DFT results

Formula & Space group & Case & Method & Result \\
\hline
alpha-Al$_2$O$_3$ & R$\bar{3}$c & C-Ge pair ($\mathrm{C_{O}}$–$\mathrm{Ge_{Al}}$), q = +1, point group C1 & r2SCAN & C–Ge bond length at the defect 1.859 Å; net spin magnetic moment 2 Bohr magnetons \\
monoclinic ZrO2 & P21/c & C on O's site next to Ge on Zr's site, charge -2, at a 4-fold site of O, C1 symmetry & PBEsol at r²SCAN's lattice & C–Ge bond length at the defect 1.895 Å \\